r2SCAN+rVV10 run on bismuth germanate (100) [I-43d]/XeIF₇ (001) [I4/m] finished: work of separation = 0.185 J m-2, d_min (film–substrate) = 2.69 Å, potential step due to the interface dipole = 0.492 eV
r2SCAN+rVV10 run on gallium borate (10-14) [R-3c]/titanium dioxide (100) [P4₂/mnm] finished: work of separation = 0.866 J m-2, d_min (film–substrate) = 1.83 Å, potential step due to the interface dipole = 0.178 eV
HSE06 with r2SCAN's spin-orbit shift run on antimony telluride/bismuth telluride bilayer finished: calculated band gap E_g of Sb₂Te₃ = 0.718 eV
r²SCAN run on TiW₇(111) slab in No. 123 finished: surface energy per unit area = 3.81 J m-2
HSE06+SOC run on In₀.₃₇₅Ga₀.₆₂₅As₀.₄₃₇₅Sb₀.₅₆₂₅/In₀.₅Al₀.₅As₀.₉₃₇₅Sb₀.₀₆₂₅ heterojunction (substrate: InAs₀.₉₃₇₅Sb₀.₀₆₂₅(001)) finished: conduction band lineup (In₀.₅Al₀.₅As₀.₉₃₇₅Sb₀.₀₆₂₅ measured from In₀.₃₇₅Ga₀.₆₂₅As₀.₄₃₇₅Sb₀.₅₆₂₅) = 0.168 eV, valence band lineup (In₀.₃₇₅Ga₀.₆₂₅As₀.₄₃₇₅Sb₀.₅₆₂₅ measured from In₀.₅Al₀.₅As₀.₉₃₇₅Sb₀.₀₆₂₅) = 0.431 eV, calculated band gap E_g of In₀.₃₇₅Ga₀.₆₂₅As₀.₄₃₇₅Sb₀.₅₆₂₅ = 0.276 eV, calculated band gap E_g of In₀.₅Al₀.₅As₀.₉₃₇₅Sb₀.₀₆₂₅ = 0.874 eV
r²SCAN run on Nb4O5 in P42/nmc finished: shear modulus G = 127 GPa, Young's modulus of elasticity = 325 GPa
r2SCAN+rVV10 with HSE06 band edges run on strontium pyrotantalate (010) [Cmcm] with a calcium stannate (01-12) [R-3] overlayer, fit 2 finished: valence band lineup (CaSnO₃ measured from Sr₂Ta₂O₇) = 0.0109 eV, conduction band lineup (CaSnO₃ measured from Sr₂Ta₂O₇) = 0.457 eV
r2SCAN+rVV10 run on tin (100) [I4₁/amd]/praseodymium (0001) [P6₃/mmc] finished: work of separation = 2.17 J m-2, d_min (film–substrate) = 3.06 Å, ΔΦ (Sn relative to Pr) = 0.753 eV
r2SCAN+rVV10 run on strontium metaantimonate (11-20) [P-31m]/strontium manganite (111) [Pm-3m] finished: work of separation = 2.58 J m-2, d_min (film–substrate) = 1.85 Å, potential step due to the interface dipole = 2.19 eV
HSE06+SOC run on InGaAs (In content 43.75%)/In₀.₁₂₅Al₀.₇₅Ga₀.₁₂₅As heterojunction (substrate: In₀.₁₂₅Al₀.₈₇₅As(001)) finished: conduction band lineup (In₀.₁₂₅Al₀.₇₅Ga₀.₁₂₅As measured from In₀.₄₃₇₅Ga₀.₅₆₂₅As) = 0.660 eV, valence band lineup (In₀.₄₃₇₅Ga₀.₅₆₂₅As measured from In₀.₁₂₅Al₀.₇₅Ga₀.₁₂₅As) = 0.506 eV, calculated band gap E_g of In₀.₄₃₇₅Ga₀.₅₆₂₅As = 0.764 eV, calculated band gap E_g of In₀.₁₂₅Al₀.₇₅Ga₀.₁₂₅As = 1.93 eV
r2SCAN+rVV10 run on hafnium oxide (001) [Pbca]/strontium oxide (100) [Fm-3m], fit 2 finished: work of separation = 1.53 J m-2, d_min (film–substrate) = 2.16 Å, potential step due to the interface dipole = 3.18 eV
r2SCAN+rVV10 with HSE06 band edges run on lanthanum oxybromide (001)/palladium (111) interface finished: electron barrier height = 1.90 eV
r²SCAN run on SrMg2O3 in P-3m1 finished: mass per unit volume = 4.38 g cm⁻³, energy above the lowest-energy combination of other phases = 205 meV per atom, cohesive energy = 5.06 eV per atom
r2SCAN+rVV10 run on lithium oxide (111)/tin (100) interface finished: interlayer distance at the interface = 2.84 Å
HSE06+SOC run on germanium/SiGe (Ge content 56.25%) heterojunction (substrate: Si₀.₄₃₇₅Ge₀.₅₆₂₅(001)) finished: conduction band lineup (Si₀.₄₃₇₅Ge₀.₅₆₂₅ measured from Ge) = -0.186 eV, valence band lineup (Ge measured from Si₀.₄₃₇₅Ge₀.₅₆₂₅) = 0.456 eV, calculated band gap E_g of Ge = 0.688 eV, calculated band gap E_g of Si₀.₄₃₇₅Ge₀.₅₆₂₅ = 0.958 eV
r2SCAN+rVV10 run on corundum-type gallium oxide (0001)/indium (101) interface (remark: this method failed a lab check: a work of adhesion's change between two substrates) finished: work of separation = 0.940 J m-2, W_ad (capped at 2γ_metal) = 0.943 J m-2, Young's contact angle = 34.5 °
r2SCAN+rVV10 with HSE06 band edges run on titanium(III) oxide (0001) [R-3c] contact to cadmium selenide (110) [F-43m], fit 2 (remark: this method failed a lab check: a barrier's change between two metals on one substrate) finished: electron barrier height = -0.196 eV, hole barrier height = 1.59 eV
r2SCAN+rVV10 run on silver (110) [Fm-3m]/Ag₂BaS₂ (10-11) [P-3m1], fit 3 (remark: this method failed a lab check: work of separation) finished: work of separation = 1.10 J m-2
r2SCAN+rVV10 run on terbium arsenide (100) [Fm-3m]/yttrium indium oxide (10-10) [P6₃cm] finished: d_min (film–substrate) = 2.14 Å, potential step due to the interface dipole = 0.745 eV
r2SCAN+rVV10 run on LuIr₂ (100) [Fd-3m]/Cu₂HgGeS₄ (001) [I-42m] finished: d_min (film–substrate) = 2.39 Å, potential step due to the interface dipole = -1.57 eV
r2SCAN+rVV10 with HSE06 band edges run on germanium dioxide (110) [P4₂/mnm] with a SrBi₂O₄ (100) [C2/m] overlayer, fit 2 finished: valence band lineup (SrBi₂O₄ measured from GeO₂) = 1.05 eV, conduction band lineup (SrBi₂O₄ measured from GeO₂) = 0.832 eV
r2SCAN+rVV10 run on Sr₂PdO₃ (001) [Immm]/barium titanate (11-20) [R3m] finished: work of separation = 0.755 J m-2, d_min (film–substrate) = 2.42 Å, potential step due to the interface dipole = -1.00 eV
HSE06+SOC run on InGaAs (In content 31.25%)/InAlAs (In content 18.75%) heterojunction (substrate: In₀.₁₂₅Al₀.₈₇₅As(001)) finished: conduction band lineup (In₀.₁₈₇₅Al₀.₈₁₂₅As measured from In₀.₃₁₂₅Ga₀.₆₈₇₅As) = 0.613 eV, valence band lineup (In₀.₃₁₂₅Ga₀.₆₈₇₅As measured from In₀.₁₈₇₅Al₀.₈₁₂₅As) = 0.500 eV, calculated band gap E_g of In₀.₃₁₂₅Ga₀.₆₈₇₅As = 0.839 eV, calculated band gap E_g of In₀.₁₈₇₅Al₀.₈₁₂₅As = 1.95 eV
r2SCAN+rVV10 with HSE06 band edges run on R-3m Bi2Se3(0001) on P21/c TaON(100) finished: valence band lineup (Bi₂Se₃ measured from TaON) = 1.62 eV, conduction band lineup (Bi₂Se₃ measured from TaON) = -1.24 eV